First-principles data

crystal & case & theory & remark & ⁹¹Zr isotropic hyperfine coupling constant [MHz] \\
\hline
monoclinic zirconium(IV) oxide & $\mathrm{F_{O}}$–$\mathrm{Nb_{Zr}}$, charge +1, spin 1/2, on the O site with 3 Zr at a mean 2.09 Å, about C1 symmetry, nucleus: Zr with 7 O at 2.05 to 2.29 Å, 3.37 Å from the atom with the most spin & PBEsol on HSE06 geometries & hardly checked against measurements for such a metal; the isotropic part is numerically unsure by about 3 MHz; the isotropic part lacks core polarization & -8.65 \\